- triclinic Al6In17O36Sc (P1): hybrid DFT (HSE06) calculated band gap with spin-orbit coupling 3.48 eV
- AgCu15Zn8Si8S32 (P1): r2SCANh calculated band gap with spin-orbit coupling 2.52 eV, density 4.06 g/cm³, energy above competing phases 6 meV/atom
- Lu31SbO32(O2)16 (Cm): hybrid DFT (HSE06) calculated band gap with spin-orbit coupling 4.36 eV
- tetragonal ordered Rb3Hg0.125Cd0.875I5 (I-4m2): HSEsol calculated band gap with spin-orbit coupling 3.11 eV, density 4.30 g/cm³, energy above competing phases 16 meV/atom
- triclinic Al7O44ScTe16 (P1): r2SCANh calculated band gap with spin-orbit coupling 4.01 eV, density 4.99 g/cm³, energy above competing phases 7 meV/atom
- Bi16Zr7TiO40 (Cm): r2SCANh calculated band gap with spin-orbit coupling 2.09 eV, density 9.19 g/cm³, energy above competing phases 82 meV/atom
- monoclinic LaLu15O56Zr16 (C2): hybrid DFT (HSE06) calculated band gap with spin-orbit coupling 5.74 eV
- Mg16Zn8PoSe15S8 (P1): r2SCANh calculated band gap with spin-orbit coupling 3.06 eV, density 3.67 g/cm³, energy above competing phases 42 meV/atom
- cubic ordered InAs0.125P0.875 (F-43m): hybrid DFT (HSE06) calculated band gap with spin-orbit coupling 1.16 eV, density 4.82 g/cm³, energy above competing phases 4 meV/atom
- monoclinic ordered In0.125Al0.875N (Cm): hybrid DFT (HSE06) calculated band gap with spin-orbit coupling 4.52 eV
- monoclinic ordered ZnSn1.875Si0.125O5 (Cm): r2SCANh calculated band gap with spin-orbit coupling 2.67 eV, density 6.08 g/cm³, energy above competing phases 113 meV/atom
- rhombohedral O48PbTi16Zn15 (R3): HSEsol calculated band gap with spin-orbit coupling 2.99 eV, density 5.59 g/cm³, energy above competing phases 61 meV/atom
- monoclinic O64Sc31Sr16Y (Cm): hybrid DFT (HSE06) calculated band gap with spin-orbit coupling 4.47 eV
- tetragonal ordered CdSn0.5Ge0.375Si0.125P2 (I-4): r2SCANh calculated band gap with spin-orbit coupling 1.65 eV, density 4.64 g/cm³, energy above competing phases 4 meV/atom
- monoclinic BGa3Nb12O36 (Cm): r2SCANh calculated band gap with spin-orbit coupling 3.91 eV, density 5.18 g/cm³, energy above competing phases 137 meV/atom
- tetragonal ordered Ba0.25Ca0.75TiO3 (I4mm): hybrid DFT (HSE06) calculated band gap with spin-orbit coupling 3.64 eV
- triclinic AsF40Sb7 (P-1): hybrid DFT (HSE06) calculated band gap with spin-orbit coupling 6.03 eV
- triclinic ordered PbZr0.75Ti0.25O3 (P1): hybrid DFT (HSE06) calculated band gap with spin-orbit coupling 3.72 eV, density 7.90 g/cm³, energy above competing phases 45 meV/atom
- triclinic ordered Mg1.875Cd0.125GaPN4 (P1): r2SCANh calculated band gap with spin-orbit coupling 3.79 eV, density 4.09 g/cm³, energy above competing phases 40 meV/atom
- monoclinic Cs12Hg11PbSb12Se36 (Cm): HSEsol calculated band gap with spin-orbit coupling 1.55 eV, density 5.91 g/cm³, energy above competing phases 44 meV/atom
- triclinic As26Ga27N (P1): HSEsol calculated band gap with spin-orbit coupling 0.99 eV, density 5.43 g/cm³, energy above competing phases 30 meV/atom
- monoclinic Ag40AlS32Sb7 (Cm): r2SCANh calculated band gap with spin-orbit coupling 1.54 eV, density 6.03 g/cm³, energy above competing phases 21 meV/atom
- triclinic Ba16O40STe7 (P-1): r2SCANh calculated band gap with spin-orbit coupling 3.77 eV, density 6.33 g/cm³, energy above competing phases 124 meV/atom
- Sr7CaBi12O38 (R3): r2SCANh calculated band gap with spin-orbit coupling 1.57 eV, density 6.90 g/cm³, energy above competing phases 76 meV/atom